Calculated properties

| compound | space group | functional | result |
|---|---|---|---|
| Sr2NiAuN | P4/mmm | DFT-r2SCAN | interband contribution to ε_2 at 0.5 eV 31; interband contribution to ε_2 at 0.75 eV 22; interband contribution to ε_2 at 1 eV 12; interband contribution to ε_2 at 1.25 eV 9.0; interband contribution to ε_2 at 1.5 eV 7.1; interband contribution to ε_2 at 2 eV 8.6 |
| 3R-CaGe2 | R-3m | DFT-r2SCAN | interband contribution to ε_2 at 0.5 eV 0.04; interband contribution to ε_2 at 0.75 eV 0.58; interband contribution to ε_2 at 1 eV 2.0; interband contribution to ε_2 at 1.25 eV 4.0; interband contribution to ε_2 at 1.5 eV 5.1; interband contribution to ε_2 at 2 eV 12 |
| As4 La5 Se1 | Immm | r²SCAN+rVV10 | interband contribution to ε_2 at 0.5 eV 1.5; interband contribution to ε_2 at 0.75 eV 0.38; interband contribution to ε_2 at 1 eV 0.19; interband contribution to ε_2 at 1.25 eV 0.36; interband contribution to ε_2 at 1.5 eV 2.0; interband contribution to ε_2 at 2 eV 7.5 |
| intermetallic Zr2NiSn | P21/m | DFT-r2SCAN | interband contribution to ε_2 at 3 eV 13; interband contribution to ε_2 at 5 eV 9.9 |
| barium indium silicide Ba5In5Si | P-6m2 | DFT-r2SCAN | interband contribution to ε_2 at 3 eV 12; interband contribution to ε_2 at 5 eV 4.4 |
| intermetallic Zr4IrPd | Cmmm | DFT-r2SCAN | interband contribution to ε_2 at 0.5 eV 63; interband contribution to ε_2 at 0.75 eV 61; interband contribution to ε_2 at 1 eV 40; interband contribution to ε_2 at 1.25 eV 35; interband contribution to ε_2 at 1.5 eV 35; interband contribution to ε_2 at 2 eV 24 |
| strontium ruthenium palladium arsenide SrRuPdAs2 | I-4m2 | DFT-r2SCAN | interband contribution to ε_2 at 3 eV 8.2; interband contribution to ε_2 at 5 eV 6.3 |
| intermetallic Ta7Nb2Pd | P-1 | DFT-r2SCAN | interband contribution to ε_2 at 3 eV 15; interband contribution to ε_2 at 5 eV 15 |